We ran rev-vdW-DF2//r2SCAN+rVV10 on the reaction O-H* + HfCp2Cl2 → O-Hf(C5H5)2Cl* + HCl (HfCp2Cl2 = dichlorobis(cyclopentadienyl)hafnium) at a full inhibitor layer of bis(dimethylamino)dimethylsilane (bound by SiMe2(NMe2)2 + H* → SiC4H12N* + C2H7N; 2.1 per nm²) on amorphous SiO2 with 4.1 OH per nm² (1.45 nm² cell) (remark: not checked against measurements; an unconfirmed saddle; one patch of a glass that a learned potential made; the slab has a lower form) and found that its transition-state energy referenced to the reactants at infinite separation is 1.07 eV, its activation barrier from the adsorbed state is 1.88 eV and its change in transition-state energy on inhibition, inhibited minus uninhibited, most favourable site on each surface is 1.36 eV.